According to LDA, the (110) surface of half-Heusler ScNiSb (space group F-43m) (12.8 Å film) has an electron affinity (EA) of 3.67 eV.
At the PBEsol level, the tetragonal Ga₃NP₂(100) surface (space group I4̄m2) (7.3 Å film) shows an electron affinity (EA) of 4.58 eV.